Computed values

According to harmonic transition-state theory on optB88-vdW//rev-vdW-DF2, CH<sub>3</sub>CH* dissociation into CH<sub>2</sub>CH* and H* on the Si-terminated C49-TiSi<sub>2</sub>(021) surface (a < c < b) (remark: the same calculation in rev-vdW-DF2 missed its lab check on barriers) has a log₁₀ of the forward rate constant k<sub>f</sub> (s⁻¹) at 200 °C of 6.9, a log₁₀ of the forward rate constant k<sub>f</sub> (s⁻¹) at 300 °C of 7.9, a log₁₀ of the forward rate constant k<sub>f</sub> (s⁻¹) at 400 °C of 8.6 and a log10 of the backward rate constant in site⁻¹ s⁻¹ at 300 °C and unit coverages of 6.3.
At the HSE06 on r²SCAN geometries level, an O vacancy (charge +1; the missing O was bonded to 4 In; nearest metals In at 2.2 Å, In at 2.3 Å, In at 2.4 Å, In at 2.5 Å and In at 3.2 Å) in amorphous phase of In-Ga-Zn-O with 4:2:3 cation stoichiometry (remark: not checked against measurements; a learned potential made the glass; it may ionize in a larger cell; this form is never the stable one in HSE06) shows a standard deviation σ of the entire In, Ga and H hyperfine pattern in ESR of 173.4 mT, an rms EPR linewidth ΔB<sub>rms</sub> (whole pattern, In, Ga and H hyperfine structure, top-contributing nucleus left out) of 96.6 mT and a participation ratio (PR) of the spin density as a fraction of a roughly 170-atom cell of 0.142.
According to r²SCAN+rVV10, polar orthorhombic (Pca21) Hf<sub>0.5</sub>Zr<sub>0.5</sub>O<sub>2</sub> with La on 6.25% of the cation sites and compensating vacancies on 1.56% of the O sites ((111) epitaxial film, biaxial strain of +1%, alloy modelled by one Hf<sub>15</sub>Zr<sub>15</sub>La<sub>2</sub>O<sub>63</sub> SQS, spatially uniform switching by oxygen transit through the metal planes, via Pbcm) has a transition-state volume per cation of 34.02 Å³ and a calculated band gap (at the transition state) of 4.0 eV.
According to PBEsol ΔSCF on r²SCAN+rVV10 geometries, a surface O atom (bonded to Ti; accepting an H bond from N, accepting an H bond from O; 0.2 Å below the adsorbate-free surface's top heavy atom) beside reacted SiMe2(NMe2)2 (turned into C6H19N2Si (with H from the slab, with no bond to the surface)) on hydroxyl-covered anatase TiO<sub>2</sub>(001) with a terminal OH density of 4.7 × 10¹⁴ cm⁻² (adsorbed at a surface density of 0.78 × 10¹⁴ per cm²) (remark: its lab check passed, but had no case like this; the real surface's full reconstruction is left out; other products may be lower) has an O 1s BE (vs. E<sub>vac</sub> of the adsorbate-free surface, one-point calibration to experiment) of 535.34 eV and an O 1s CLS relative to the substrate component of -0.34 eV.
At the r²SCAN ΔSCF on r²SCAN+rVV10 geometries level, a Cl atom (bonded to Mo) of intact adsorbed MoO2Cl2 on a-HfO<sub>2</sub> with OH coverage of 6.7 nm⁻² (adsorbed at a surface density of 0.84 × 10¹⁴ per cm²) (remark: not checked against measurements; one small patch, and a learned potential made the glass) shows a Cl 2p3/2 BE shift (reference: Cl attached to Mo in MoO<sub>2</sub>Cl<sub>2</sub> vapor) of -2.95 eV, an initial-state component of the Cl 2p3/2 binding energy shift with respect to Cl bound to Mo in gaseous MoO<sub>2</sub>Cl<sub>2</sub> of -1.68 eV and a final-state effect on the Cl 2p3/2 core-electron binding energy shift from Cl bonded to Mo in gaseous MoO<sub>2</sub>Cl<sub>2</sub> of -1.27 eV.
At the r²SCAN+rVV10 level, Pca2₁ Hf<sub>0.5</sub>Zr<sub>0.5</sub>O<sub>2</sub> with 6.25% Ce on the cation sites (epitaxially strained to the (001) plane of the polar phase at -3% biaxial strain, in its own lowest-energy orientation, single Hf<sub>15</sub>Zr<sub>15</sub>Ce<sub>2</sub>O<sub>64</sub> SQS) shows a volume/cation of 33.47 Å³ and an average in-plane stress (positive = tensile, negative = compressive) of -5.1 GPa.
At the LAK on r²SCAN geometries level, an O atom (bonded to 2 In and 1 Ga; 2.71 Å from the defect) at an O vacancy holding one H (charge -1; as H on metal; the missing O was bonded to 1 In, 1 Ga and 1 Zn; nearest metals In at 2.0 Å, Zn at 2.1 Å, Ga at 2.6 Å, Ga at 3.2 Å and Zn at 3.5 Å) in amorphous phase of In-Ga-Zn-O with 1:2:1 cation stoichiometry (remark: such values missed their lab check; a learned potential made the glass; metals trap two of the electrons, and in HSE06 such forms are almost never as stable as charge +1; includes a lasting rearrangement of the glass) shows a C_Q(¹⁷O) of 4.77 MHz.
According to HSE06+D3(BJ), an S vacancy with added 2 F near the interface of amorphous SiO2 on monolayer MoS2 (within 1L MoS<sub>2</sub>, 1.5 Å away from interface no. 1) (remark: one site in one model; the defect moves or rebonds away from this site; includes a wider rearrangement of the stack; not checked against measurements) has a passivation reaction energy (negative if exothermic) exchanging atoms with F2 molecules (Fermi level at mid-gap of monolayer MoS2) of -5.59 eV and a passivation reaction energy (negative if exothermic) from 2 HF, releasing H2 (Fermi level at mid-gap of monolayer MoS2) of 0.22 eV.
According to transition-state theory on optB88-vdW//r²SCAN+rVV10, the reaction O-H* + HfCp2Me2 → O-Hf(C5H5)2Me* + CH4 (HfCp2Me2 = bis(cyclopentadienyl)dimethylhafnium) at a full inhibitor layer of (dimethylamino)trimethylsilane (bound by SiMe3(NMe2) + H* → SiC3H9* + C2H7N; 2.8 per nm²) on amorphous SiO<sub>2</sub> with 4.1×10¹⁴ OH/cm² (10 Pa gas pressure, 1.45 nm² cell) (remark: not checked against measurements; an upper limit; from a constrained structure, not a true saddle; one patch of a glass that a learned potential made; the final products' energy is unknown; the slab has a lower form; the true top may be higher; with estimated vibrations) has a log₁₀ of the net reaction rate per surface site (s⁻¹) at 150 °C, side reactions ignored of -23.1, a log₁₀ of the net reaction rate per surface site (s⁻¹) at 250 °C, side reactions ignored of -19.1 and a log₁₀ of the net reaction rate per surface site (s⁻¹) at 350 °C, side reactions ignored of -16.3.
According to ωB97M-V//ωB97X-D3(BJ), the gas-phase dissociative ionization e⁻ + Mo(MeCp)(NO) → Mo(NO) + MeCp⁺ + 2 e⁻ (remark: not checked against measurements; a ground state's spin is unsure; spin-contaminated) has a thermodynamic energy threshold E<sub>thr</sub> at 0 K of 11.59 eV.
According to HSE06 on r²SCAN geometries, an O atom (bonded to 2 Ga and 1 Zn; 3.48 Å from the defect) at interstitial H (charge +1; as a hydroxyl; nearest metals Ga at 2.4 Å, Zn at 2.5 Å, Zn at 2.7 Å, Zn at 2.7 Å and Zn at 3.2 Å) in InGaZnO<sub>4</sub> in a low-density amorphous state at 4.75 g/cm³ (remark: such values missed their lab check; a learned potential made the glass) has a C_Q(¹⁷O) of 5.04 MHz.
According to optB88-vdW//rev-vdW-DF2, the CH<sub>3</sub>CH(CH<sub>3</sub>)NC(CH<sub>3</sub>)O + O → CH<sub>3</sub>C(CH<sub>3</sub>)NC(CH<sub>3</sub>)O + OH reaction with all species adsorbed on Cu(111) (remark: not checked against measurements) has a ΔE of reaction with adsorbates at infinite separation of 0.36 eV.
According to r²SCAN+rVV10, a 2-atom Pt cluster on graphene (lowest flat-lying form) has a shortest Pt-Pt internuclear distance in the cluster of 2.60 Å, a nearest-neighbour distance to surface C of 2.06 Å, a Σq_Bader over the cluster atoms of 0.06 e, a net spin magnetisation of the cluster by Hirshfeld partitioning of 0.0 μ_B and a cluster adhesion energy referenced to the unrelaxed gas-phase cluster in its supported shape (positive means bound) of 1.67 eV.
According to r²SCAN+rVV10, an O atom (bonded to H and C, and to Al of the surface) of intact adsorbed iPrOH on a-Al<sub>2</sub>O<sub>3</sub> with OH coverage of 7.2 nm⁻² (adsorbed at a surface density of 0.90 × 10¹⁴ per cm²) (remark: one small patch, and a learned potential made the glass; the surface is metastable, as it has a lower form) has a d(O–H) of 0.97 Å, a d(O–C) of 1.47 Å, an O–Al bond length to the surface of 1.97 Å and a height above the topmost non-hydrogen atom of the adsorbate-free surface of -0.1 Å.
At the DFT-PBEsol level, perovskite SrSnO3 ((110) film at -2% biaxial strain, space group Pnma, pseudocubic axes a ≤ b, single domain at 0 K and fixed strain) (remark: not checked against measurements) shows an effective out-of-plane k value over ±1 MV/cm of 16.3, an out-of-plane induced polarization at 1 MV/cm of 1.36 μC/cm² and an ESD (1 MV/cm, field normal to film) of 0.68 J/cm³.
At the r²SCAN+rVV10 level, clean p(2×2) Ge(100) with tilted (buckled) surface dimers and adsorbed H<sub>2</sub>O (non-dissociative adsorption, θ = 0.78 nm⁻²) shows a slab deformation energy of 0.06 eV, a deformation energy of the adsorbate of 0.01 eV, an interaction energy between the distorted adsorbate and distorted surface of -0.72 eV, a nonlocal dispersion component of E<sub>ads</sub> of -0.10 eV, an adsorption ΔZPE of 0.09 eV and a largest harmonic wavenumber of the adsorbed species of 3746 cm-1.